{"compound": "ordered Hf0.25Zr0.5Ti0.25S2", "space_group": "P1", "system": "sulfur-site bromine (Br_{S}) (site 8 of 8), on 1 of 16 sublattice sites", "method": "r²SCAN+D3(BJ)", "calculated occupied-unoccupied gap [eV]": 0.000}
{"compound": "V3S2", "space_group": "I4/mmm", "system": "sheet, 3 layers", "method": "r²SCAN+D3(BJ)", "DOS near EF (about ±0.2 eV) [states/eV per atom]": 0.605}
{"compound": "Mg5Pd6Sn", "space_group": "P2/m", "system": "(001) surface, 13.2 Å film", "method": "r²SCAN+rVV10", "surface formation energy [J m⁻²]": 1.44}
{"compound": "Ra2PdO3", "space_group": "Immm", "method": "DFT-HSE06", "a-axis length [angstrom]": 3.986, "lattice constant b [angstrom]": 4.134, "c-axis length [angstrom]": 13.60, "density [g cm⁻³]": 8.986, "nearest-neighbor distance averaged over all atoms [angstrom]": 2.297, "minimum nearest-neighbour distance [angstrom]": 2.050}
{"compound": "La4As2SbBi", "space_group": "P2/m", "system": "neutral La vacancy (next to 3 As, 1 Bi and 2 Sb), 32-atom cell", "method": "DFT-r2SCAN", "DOS near EF (about ±0.4 eV) [states/eV per atom]": 0.197}
{"compound": "BaYCuSe3", "space_group": "P2_1/m", "method": "DFT-HSE06", "minimum nearest-neighbour distance [angstrom]": 2.494}
{"compound": "Hf2Ni2Sn", "space_group": "P42/mnm", "system": "(100) surface, 3.5 Å film", "method": "DFT-PBEsol", "electron work function [eV]": 3.91}
{"compound": "ordered Cs0.5Rb0.5SbS2", "space_group": "C2", "system": "(100) facet, film thickness 15.8 Å", "method": "DFT-r2SCAN", "VBM depth below vacuum [eV]": 4.36}
{"compound": "Nb2Pt", "space_group": "I4/mcm", "system": "(101) facet, film thickness 6.0 Å", "method": "DFT-PBEsol", "surface formation energy [J m⁻²]": 2.57}
{"compound": "RuRhCo", "space_group": "P3m1", "system": "neutral ruthenium on the cobalt site (Ru_{Co}), simulation box of 27 atoms", "method": "DFT-r2SCAN", "DOS near EF (about ±0.4 eV) [states/eV per atom]": 1.128, "spin polarization near the Fermi level [%]": -11.76, "largest atomic spin magnetic moment [Bohr magnetons]": 1.995}
{"compound": "ScRuCoP2", "space_group": "I-4m2", "system": "(100) facet, film thickness 7.6 Å", "method": "MS0", "remark": "doubtful: it includes the strain energy of another functional's geometry", "surface formation energy [J m⁻²]": 2.00}
{"compound": "Zr3Ir2PdAl3", "space_group": "P-62m", "method": "BEEF-vdW", "remark": "doubtful: it includes the strain energy of another functional's geometry", "ΔHf [eV atom⁻¹]": -0.86}
{"compound": "TiNb5C3", "space_group": "R3", "method": "DFT-r2SCAN", "DOS near EF (about ±0.4 eV) [states/eV per atom]": 0.547}
{"compound": "In2GaAl3Sb6", "space_group": "P1", "method": "BEEF-vdW", "calculated width of the largest electronic gap close to EF [eV]": 0.552, "calculated occupied-unoccupied gap [eV]": 0.552}
{"compound": "CaZnGe", "space_group": "P6_3/mmc", "method": "DFT-r2SCAN", "ΔHf [eV atom⁻¹]": -0.62}
{"compound": "CaAu2GaAl", "space_group": "I-4m2", "system": "(100) surface, 8.3 Å film", "method": "DFT-r2SCAN", "surface formation energy [J m⁻²]": 1.02}
{"compound": "BaNiF6", "space_group": "R-3m", "method": "SevenNet-0+D3(BJ) (machine-learned potential)", "volume [Å³ per atom]": 13.8}
{"compound": "BeP2", "space_group": "P2_1/c", "method": "HSE12s", "calculated E_gap [eV]": 1.73}
{"compound": "ordered Sc0.25Ga0.5Al0.25N", "space_group": "Pm", "method": "DFT-PBEsol", "a-axis length [angstrom]": 5.190, "lattice constant b [angstrom]": 3.237, "c-axis length [angstrom]": 5.628}
{"compound": "Cs2LuAgCl6", "space_group": "Fm-3m", "system": "neutral chlorine vacancy (V_{Cl}), simulation box of 40 atoms", "method": "RS-DDH", "calculated occupied-unoccupied gap [eV]": 2.724, "total spin moment per cell [Bohr magnetons]": 1, "largest atomic spin magnetic moment [Bohr magnetons]": 0.347}
{"compound": "FePt2", "space_group": "I4/mmm", "system": "(001) surface, 22.6 Å film", "method": "MS-B86bl", "calculated E_gap [eV]": 0.00}
{"compound": "MgCd3Se2Te2", "space_group": "P3m1", "system": "neutral Mg vacancy (next to 3 Se and 1 Te), 48-atom cell, from the pure elements", "method": "r²SCAN+D3(BJ)-ATM", "defect formation energy [eV]": 4.91}
{"compound": "ordered ZnSe0.8Te0.2", "space_group": "Imm2", "system": "neutral interstitial lithium atom (Li_{i}), supercell size: 30 atoms, reference: pure elements", "method": "DFT-PBEsol", "defect formation energy [eV]": 0.44}
{"compound": "Cs3CoCl5", "space_group": "I4/mcm", "method": "DFT-HSE06", "calculated width of the largest electronic gap close to EF [eV]": 4.692, "calculated occupied-unoccupied gap [eV]": 4.692, "largest atomic spin magnetic moment [Bohr magnetons]": 2.646, "measured": "ordered moment 3.2 μB (tetragonal, for Co, neutron diffraction)"}